Computed values

- ordered Mg0.4Zn0.6O [#44], -1.5% biaxial strain in the (001) plane: PET-OMAD-S (machine-learned potential) strain energy 1.833 meV atom⁻¹, mean in-plane normal stress in the tension-positive convention -1.669 GPa
- ZrTiSi2 [Pmc21], +2% uniaxial strain along [100]: CHGNet 0.3.0 (machine-learned potential) strain energy 1.369 meV atom⁻¹, longitudinal stress in uniaxial tension (+) or compression (−) 1.281 GPa
- HfNb3WC5 [R3m], -1% biaxial strain in the (0001) plane: MACE-MPA-0 (machine-learned potential) strain energy 3.719 meV atom⁻¹, mean in-plane normal stress in the tension-positive convention -5.244 GPa
- BaSrTa2O6 [#123], +1.6% uniaxial strain along [100]: rSCAN (remark: doubtful: it includes the strain energy of another functional's geometry) strain energy 1.313 meV atom⁻¹
- ordered Sn0.25Ge0.75 [#164], +4.5% biaxial strain in the (0001) plane, other dimensions held: DFT (PBE) strain energy 38.81 meV atom⁻¹, mean in-plane normal stress in the tension-positive convention 4.615 GPa
- CoNiCu2 [#156], -2.4% biaxial strain in the (0001) plane, other dimensions held: PET-OMat-S (machine-learned potential) strain energy 18.01 meV atom⁻¹, mean in-plane normal stress in the tension-positive convention -11.31 GPa
- paraelectric SrBi2Ta2O9 [#139], -1% biaxial strain in the (001) plane: PET-OMAD-S (machine-learned potential) strain energy 2.883 meV atom⁻¹, mean in-plane normal stress in the tension-positive convention -3.559 GPa
- BaAuInAs2 [#156], +3% uniaxial strain along [0001]: optB88-vdW strain energy 4.674 meV atom⁻¹, longitudinal stress in uniaxial tension (+) or compression (−) 1.715 GPa
- C15 ZrFe2 [#227], -0.75% uniaxial strain along [110]: MACE-MPA-0 (machine-learned potential) strain energy 0.444 meV atom⁻¹, longitudinal stress in uniaxial tension (+) or compression (−) -1.282 GPa
- In2AlAs2Sb [#44], +1% uniaxial strain along [001]: PBE+D3 strain energy 0.405 meV atom⁻¹, longitudinal stress in uniaxial tension (+) or compression (−) 0.474 GPa
- InP3O9 [#9], -1.5% biaxial strain in the (001) plane: DFT (r2SCAN) strain energy 2.819 meV atom⁻¹, mean in-plane normal stress in the tension-positive convention -1.924 GPa
- WS2 [#194], -3% biaxial strain in the (0001) plane: DFT (LDA) strain energy 33.02 meV atom⁻¹, mean in-plane normal stress in the tension-positive convention -10.65 GPa
- α-BeO, -0.5% biaxial strain in the (0001) plane: DFT (PBE) strain energy 0.980 meV atom⁻¹, mean in-plane normal stress in the tension-positive convention -4.824 GPa
- Pb3Ti2SnO9 [#8], -0.75% biaxial strain in the (001) plane: MACE-MPA-0 (machine-learned potential) strain energy 0.872 meV atom⁻¹, mean in-plane normal stress in the tension-positive convention -1.283 GPa
- cubic BaTiO3, -1.5% biaxial strain in the (110) plane: rigid-ion Morse (force field) strain energy 6.463 meV atom⁻¹, mean in-plane normal stress in the tension-positive convention -5.504 GPa
- Ta3Nb3Br16 [Cm], +1% biaxial strain in the (001) plane: SevenNet-l3i5+D3(BJ) (machine-learned potential) strain energy 1.928 meV atom⁻¹, mean in-plane normal stress in the tension-positive convention 1.185 GPa
- ordered Zr0.25Ti0.75O2 [#65], -0.8% biaxial strain in the (010) plane: rigid-ion Morse (force field) strain energy 2.649 meV atom⁻¹, mean in-plane normal stress in the tension-positive convention -4.888 GPa
- KF [Fm-3m], +1.6% biaxial strain in the (001) plane: PBEsol+D3(BJ) strain energy 2.659 meV atom⁻¹, mean in-plane normal stress in the tension-positive convention 1.436 GPa
- HfSnS2Se2 [P3m1], -0.75% uniaxial strain along [11-20]: rVV10 strain energy 0.465 meV atom⁻¹, longitudinal stress in uniaxial tension (+) or compression (−) -0.803 GPa
- Sn3PbS2Se2, 2D sheet, +0.75% biaxial strain in its plane: DFT (PBEsol) strain energy 0.887 meV atom⁻¹, average in-plane stress σ2D (+ tensile, − compressive) 0.446 N/m
- zinc-blende GaSb [#216], -0.8% uniaxial strain along [001]: DFT (PBEsol) strain energy 0.381 meV atom⁻¹, longitudinal stress in uniaxial tension (+) or compression (−) -0.464 GPa
- SrPbTi2O6 [#121], +1% biaxial strain in the (001) plane: DFT (PBEsol) strain energy 2.120 meV atom⁻¹, mean in-plane normal stress in the tension-positive convention 3.114 GPa
- ordered LiCl0.5I0.5 [#166], -1.2% biaxial strain in the (10-10) plane: DFT (PBE) strain energy 0.795 meV atom⁻¹, mean in-plane normal stress in the tension-positive convention -0.492 GPa
- Al3PAs2 [Imm2], -1.5% uniaxial strain along [010], other dimensions held: GFN1-xTB (tight binding) strain energy 1.832 meV atom⁻¹, longitudinal stress in uniaxial tension (+) or compression (−) -1.848 GPa